DFT results

Q: What does r2SCAN+rVV10 give for C2/c Y2SiO5(20-1) covered by P4/mbm Nb3B2(110) (remark: this method failed a lab check: work of separation)?
A: The work of separation is 1.78 J/m².

Task: estimate the r2SCAN+rVV10 result for P-43m Cu3TaSe4(110) on Pca21 Bi2MoO6(100).
Answer: work of separation 0.776 J/m², shortest distance across 1.92 Å and interface dipole -0.0154 eV

Q: What does r2SCAN+rVV10 give for Cmcm BaZnOS(011) on F-43m GaAs(111)A, fit 3?
A: The work of separation is 0.851 J/m², the shortest distance across is 1.98 Å and the interface dipole is -1.22 eV.

Task: estimate the r2SCAN+rVV10 result for R-3m RbLaSe2(10-14) covered by Fm-3m BaS(100).
Answer: work of separation 0.878 J/m², shortest distance across 2.99 Å and interface dipole -0.516 eV